r2SCAN+rVV10 run on Sc(NH3)2Cl3 (P-1) finished: electron effective mass along a direction 5° from [100] = 2.3 mₑ, electron effective mass at 16° from the normal to the ac plane = 7.6 mₑ
DFT-r2SCAN run on TiPd6Pt intermetallic (P4/mmm) finished: bandwidth of hyperbolic dispersion = 0.00 eV, average interband ε₂ between 800 and 2500 nm = 54
DFT-r2SCAN run on Ni2RhIr2 (P-3m1) finished: real part of the dielectric constant at a wavelength of 633 nm = -23, Im(ε) at 633 nm = 30
r2SCAN+rVV10 run on BaVTe3 (barium vanadium telluride) (Cmc21) finished: DOS at the Fermi level (SOC included) = 0.36 per eV per atom
DFT-HSE06 run on C5H11N3S (P21/c) finished: calculated direct band gap = 4.00 eV, calculated band gap with SOC = 4.00 eV
DFT-r2SCAN run on Y7S8 (yttrium sulfide) (Fm-3m) finished: enthalpy of formation = -2.35 eV/atom
DFT-r2SCAN run on Y3AgAu2 intermetallic (P4/mmm) finished: enthalpy of formation = -0.72 eV/atom
r2SCAN+rVV10 run on SrCaAuAs (strontium calcium gold arsenide) (F-43m) finished: enthalpy of formation = -1.08 eV/atom
DFT-r2SCAN run on Li2TiS3 (lithium titanium sulfide) (C2/m) finished: C46 = 0.5 GPa
DFT-r2SCAN run on PrPdSn intermetallic (P-62m) finished: ⟨q_Bader⟩(Pr) = 1.49 e, ⟨q_Bader⟩(Pd) = -1.16 e, ⟨q_Bader⟩(Sn) = -0.33 e
DFT-r2SCAN run on Ca3PtZn intermetallic (P21/c) finished: plasma frequency = 2.68 eV, root mean square (RMS) electron velocity on the Fermi surface = 3.45 ×10⁵ m/s, ρ·λ = 25.3 ×10⁻¹⁶ Ω m², minimum plasma frequency = 2.35 eV, highest plasma frequency ωp in any direction = 3.00 eV, product of resistivity and electron mean free path along the most favourable axis = 20.7 ×10⁻¹⁶ Ω m²
DFT-HSE06 run on KCaYBr6 (P-31c) finished: calculated direct band gap = 5.71 eV, calculated band gap with SOC = 5.54 eV, calculated lowest direct bandgap including spin-orbit interaction = 5.64 eV